Computed values

At the GGA-PBE level, PbSi5C6 (space group P31m) shows a ΔHf of 0.1 eV per atom.
According to PW91, the SnGe2SeTe2(010) surface (space group Cm) (8.3 Å film) has an electron affinity χ of 4.1 eV.